DFT results

- tribarium tungstate(010) (space group C2/m), d_slab = 12.1 Å: HSE12 (remark: doubtful: it includes the strain energy of another functional's geometry) surface energy σ 0.6 J/m²
- Au2GaPdSc4 (space group R-3m), In_Ga, 1 in every 4 substituted: OFR2 (remark: doubtful: it includes the strain energy of another functional's geometry) ΔE_sub 0.4 eV